PBEsol+SOC predicts that orthorhombic MoTi (space group Cmmm) has a density of states within about 0.2 eV of the Fermi level of 1.071 states/eV per atom and a mean Fermi velocity of 4.842 10⁵ m/s. PBE+D3 gives In2PSb (space group R3m) a density of states within about 0.2 eV of the Fermi level of 0.047 states/eV per atom.